First-principles data

| crystal | case | method | remark | result |
|---|---|---|---|---|
| a regular Ge-Ge bond with added 2 H near the interface of GeO2 on Ge(001) | 1.1 Å into the Ge from interface 1 | HISS | one site in one model; not checked against measurements | passivation reaction energy (negative if exothermic) exchanging atoms with H2 molecules (Fermi level at mid-gap of Ge) 0.36 eV |
| O vacancy with added H near the interface of amorphous HfO2 on monolayer MoS2 | 1.1 Å into the amorphous HfO2 from interface 1 | HISS | one site in one model; the defect moves or rebonds away from this site; a lower structure may be missing; the passivant doesn't stay bonded at the defect; includes a wider rearrangement of the stack; not checked against measurements | passivation reaction energy (negative if exothermic) exchanging atoms with H2 molecules (Fermi level at mid-gap of monolayer MoS2) -1.38 eV |
| dangling bond on twofold Hf-coordinated O with H added near the interface between amorphous HfO2 and a WS2 monolayer | 1.5 Å into the amorphous HfO2 from interface 2 | HISS | one site in one model; a lower structure may be missing; not checked against measurements | passivation reaction energy (negative if exothermic) exchanging atoms with H2 molecules (Fermi level at mid-gap of monolayer WS2) -1.97 eV |
| an O vacancy with added 2 H near the interface of SiO2 on Si(001) (model 2) | 0.2 Å into the amorphous SiO2 from interface 1 | r2SCAN | one site in one model; not checked against measurements | passivation reaction energy (negative if exothermic) exchanging atoms with H2 molecules (Fermi level at mid-gap of Si) -1.04 eV |
| interfacial N dangling bond backed by three Ga, with H added, in Si3N4 on the polar faces of GaN | 1.1 Å into the GaN from interface 2, the N face, (000-1), of GaN against Si3N4 | r2SCAN | one site in one model; a lower structure may be missing; not checked against measurements | passivation reaction energy (negative if exothermic) exchanging atoms with H2 molecules (Fermi level at mid-gap of GaN) -2.18 eV |
| nitrogen-vacancy–hydrogen complex near the interface of SiO2-capped polar GaN | 3.9 Å into the GaN from interface 1, the Ga face, (0001), of GaN against SiO2 | HSE06 | one site in one model; the passivant doesn't stay bonded at the defect; not checked against measurements | passivation reaction energy (negative if exothermic) exchanging atoms with H2 molecules (Fermi level at mid-gap of GaN) 0.09 eV |
| regular Si-Si bond with 2 added H atoms near the SiO2/Si0.5Ge0.5(001) interface, Si0.5Ge0.5 strained to Si | 1.6 Å into the Si0.5Ge0.5 from interface 1 | HSE06 | one site in one model; includes a wider rearrangement of the stack; its depth differs with its charge; not checked against measurements | passivation reaction energy (negative if exothermic) exchanging atoms with H2 molecules (Fermi level at mid-gap of Si0.5Ge0.5) 0.19 eV |
| V_SiH_3 near the interface of amorphous SiO2 on amorphous InGaZnO4 | 1.8 Å into the amorphous SiO2 from interface 1 | HISS | one site in one model; includes a wider rearrangement of the stack; not checked against measurements | passivation reaction energy (negative if exothermic) exchanging atoms with H2 molecules (Fermi level at mid-gap of amorphous InGaZnO4) -6.50 eV |
| missing nitrogen atom with 2 added hydrogen atoms near the Si(001)/Si3N4 interface | 3.7 Å into the amorphous Si3N4 from interface 1 | r2SCAN | one site in one model; the passivant doesn't stay bonded at the defect; not checked against measurements | passivation reaction energy (negative if exothermic) exchanging atoms with H2 molecules (Fermi level at mid-gap of Si) -0.49 eV |
| oxygen vacancy with 2 incorporated hydrogen atoms near the interface of amorphous La2O3 on amorphous HfO2 | 0.5 Å into the amorphous HfO2 from interface 1 | HISS | one site in one model; a lower structure may be missing; the passivant doesn't stay bonded at the defect; includes a wider rearrangement of the stack; its depth differs with its charge; not checked against measurements | passivation reaction energy (negative if exothermic) exchanging atoms with H2 molecules (Fermi level at mid-gap of amorphous La2O3) -1.37 eV |
| defect complex of La_Al and H near the interface of amorphous Al2O3 on amorphous InGaZnO4 | 1.1 Å into the amorphous Al2O3 from interface 1 | HSE06 | one site in one model; includes a wider rearrangement of the stack; not checked against measurements | passivation reaction energy (negative if exothermic) exchanging atoms with H2 molecules (Fermi level at mid-gap of amorphous InGaZnO4) -2.11 eV |